DFT results

Within BEEF-vdW on rev-vdW-DF2 geometries, an ordered monolayer of the carboxylic acid C13H10O2 (R-COOH → RCOO* + ½ H2, R = biphenyl-4-yl) on clean copper (111) surface (3.64 molecules/nm², 1 per cell) (remark: this kind of calculation missed its lab check; such changes were mostly too negative) is found to have a work function change upon coating of -1.07 eV. Within rev-vdW-DF2, an ordered monolayer of the thiol C12H23F3S (R-SH → RS* + ½ H2, R = 12,12,12-trifluorododecyl) on bare Mo(110) (4.09 molecules per nm², 2 per cell) (remark: this kind of calculation missed its lab check; such changes were mostly too negative) is found to have a work function change upon coating of -0.62 eV.